First-principles data

HfO2(-111) (monoclinic, fluorinated, 18.3 F/nm²), recoil ejection of HfF from the surface, collective outward surface-normal kick of HfF, 3 Hf-O and 4 Hf-F substrate bonds, Hf 1.78 Å below the highest atom, 1.31 nm² cell, 0 K; r2SCAN+rVV10 on r2SCAN geometries (remark: not checked against measurements); unrelaxed removal energy of neutral HfF (all atoms fixed): 20.67 eV
non-crystalline In–Ga–Zn oxide with [In]:[Ga]:[Zn] = 1:1:4, In atom (bonded to 6 O; 3.85 Å from the defect) at an O vacancy with one H 3.0 Å away (charge -1; as H on metal; the missing O was bonded to 1 In and 2 Zn; the metals nearest to the vacant site are In at 1.5 Å, Zn at 1.7 Å, Zn at 2.6 Å, Ga at 3.1 Å and Zn at 3.1 Å); DFT-r2SCAN (remark: not checked against measurements; a learned potential made the glass; metals trap two of the electrons, and in HSE06 such forms are almost never as stable as charge +1; without the cell's charged background, about 0.2 eV higher per unit of positive charge; with the core hole its sign may differ); initial-state ΔBE(In 1s) vs. the In mean in the defect-free film: 0.02 eV; In 1s binding energy shift in the initial-state approximation, relative to the same atom without the defect: -0.07 eV
alpha-quartz SiO2 (space group P3221), S on O's site next to Zr on Si's site, net spin 0 μB at charge +2 and 1 μB at charge +1, in a metastable form at charge +2; DFT-r2SCAN (remark: it has rearranged away from the named sites; one vibration describes it poorly; such barriers missed their lab check, and real ones can be far lower); classical hole capture barrier at charge +1 from the configuration coordinate diagram: 0.77 eV
an extra O atom in amorphous TiB2, in one cell, at the most stable site, with nearby atoms Ti 1.92, Ti 1.96, Ti 1.99, Ti 2.12 Å away, without zero-point energy; DFT-r2SCAN (remark: not checked against measurements; a learned potential made the glass); lowest site solution energy per atom referenced to gaseous O2 in its triplet state: -3.94 eV
clean MgO(100) surface, ligand transfer O* + POCl3 → O-POCl2* + Cl*, which hands Cl to a top Mg atom (originally bonded to 5 O), 1.41 nm² surface cell; transition-state theory on ωB97M-V//r2SCAN+rVV10 (remark: not checked against measurements; a lower path may exist); log10 of the pseudo-first-order rate constant in s⁻¹ per free site, from the gas at 1 Torr and 250 °C: 3.6; log10 of the pseudo-first-order rate constant in s⁻¹ per free site, from the gas at 1 Torr and 350 °C: 3.2; log10 of the barrier-crossing rate constant in s⁻¹ from the initial state, 150 °C: 7.6; log10 of the barrier-crossing rate constant in s⁻¹ from the initial state, 250 °C: 8.5; log10 of the barrier-crossing rate constant in s⁻¹ from the initial state, 350 °C: 9.1
zinc-blende CdTe (space group F-43m), F on Te's site next to a vacancy of Cd, charge +1; DFT-r2SCAN; average partial charge from Bader analysis of 2 cadmium atoms 3.0 Å away from the defect center: 0.82 e; QTAIM charge of a single Te atom 3.7 Å away from the defect centre: -0.54 e; average partial charge from Bader analysis of 2 tellurium atoms 3.8 Å away from the defect center: -0.29 e; QTAIM charge of a single Cd atom 4.0 Å away from the defect centre: 0.59 e; average partial charge from Bader analysis of 4 tellurium atoms 4.5 Å away from the defect center: -0.59 e; average partial charge from Bader analysis of 2 tellurium atoms 5.2 Å away from the defect center: -0.59 e
initially bare Si(100), with buckled dimers (p(2×2)), after adsorbing 6.8 S per nm², reaction H2S(g) → S(surface) + H2(g), 1.18 nm² cell; r2SCAN+rVV10 (remark: this method missed its lab check on metals; a rebuilt layer, which a real surface needn't reach); mean reaction energy between zero coverage and this coverage: -1.69 eV
layered hexagonal ZnO with Zr donors on 2.08% of the cation sublattice and compensating metal-site vacancies on 2.08% of it, flat layers imposed, fully relaxed, single Zn46ZrO48 SQS; r2SCAN+rVV10 (remark: not checked against measurements); cell length a: 3.419 Å; c-axis lattice constant: 4.452 Å
oxygen vacancy with incorporated hydrogen near the interface between amorphous La2O3 and the amorphous SiO2 beneath it, a-La2O3 side of interface 1, d = 6.1 Å; DFT-HSE06 (remark: one site in one model; the passivant doesn't stay bonded at the defect; its depth differs with its charge); total spin magnetisation in charge state +3: 0.00 μB; shortest bond length of the H atom, to O, charge state +3: 0.983 Å; q_IAO(H), charge state +3: 0.35 e
oxygen vacancy with incorporated sulfur near the interface between amorphous Al2O3 and the amorphous InGaZnO4 beneath it, a-Al2O3 side of interface 1, d = 5.1 Å; HISS (remark: one site in one model; the passivant doesn't stay bonded at the defect; the defect moves or rebonds away from this site; includes a wider rearrangement of the stack; an unsure charge correction; the same calculation in HSE06 missed its lab check); ε(+6/+4) − E_VBM, a-InGaZnO4: 1.75 eV
3C-SiC, Cr(Si) center, q = +1, 1 unpaired spin, without phonon-carrier scattering; r2SCAN + T-matrix and Boltzmann transport (remark: this method missed its lab check on dopants that give free carriers; the defect's scattering is probably a little low; leaves out scattering by the defect's spin or reorientation; may not be converged in the phonon mesh); defect concentration nd that lowers κL by 10% at room temperature: 6.8e+18 per cm³; defect concentration nd that lowers κL by 50% at room temperature: 1.5e+20 per cm³
a single Cu adatom on Pt(111) with a quarter monolayer of S; transition-state theory on r2SCAN+rVV10 (remark: not checked against measurements; the program warned about an electronic state; the added element's arrangement is assumed); hop frequency per pathway in the easiest direction at 25 °C: 1.5e+07 s⁻¹; hop frequency per pathway in the easiest direction at 100 °C: 1.7e+08 s⁻¹; hop frequency per pathway in the easiest direction at 250 °C: 2.7e+09 s⁻¹; hop frequency per pathway in the easiest direction at 400 °C: 1.3e+10 s⁻¹
adsorbate-free Rh(111), band of the antisymmetric Rh-O stretch of O bonded to C and three Rh (mixed with the skeletal bend at Rh bonded to O and 9 Rh; 2 modes per cell) at the reacting site before the step OMe* → O* + CH3* (earlier: OMe is adsorbed alone), cell area 1.0 nm²; r2SCAN+rVV10 (remark: such values missed their lab check in r2SCAN+rVV10); harmonic freq. (intensity-weighted avg.): 331 cm^-1; harmonic frequency with H replaced by D: 318 cm^-1
InP(110) clean surface, reaction TiCl4 → TiCl3* + Cl* (dissociative adsorption), 1.47 nm² surface cell; r2SCAN+rVV10 (remark: not checked against measurements); energy of adsorption before reaction, with negative values for bound states: -1.24 eV; energy change on going from the separated reactants to the product: -1.29 eV
HfSiO4 (space group I41/amd), F(O)-N(O) complex, charge +1, spin 1/2, about Cs symmetry, nucleus: Si with 3 O at 1.62 to 1.63 Å and 1 N at 1.74 Å, 1.74 Å from the atom with the most spin; r2SCAN on HSE06 geometries (remark: the isotropic part lacks core polarization); ²⁹Si isotropic hyperfine coupling constant: 35.7 MHz; anisotropic HF interaction constant b for ²⁹Si (defined by A∥ = a + 2b): 0.95 MHz
borosilicate glass with a 4:15 molar ratio of boron to silicon (model composition Si30B8O72), reaction Si-O + HCl → Si-Cl + H-O of one molecule with one Si-O bond, single typical site: bond length 1.62 Å, Si under attack with 4 O neighbors, departing O with 2 Si neighbors and a bond angle of 130°; r2SCAN+rVV10 (remark: the glass is a bond-switching model; the highest of 2 saddles); calculated Γ-point band gap of the cell at the transition state: 5.77 eV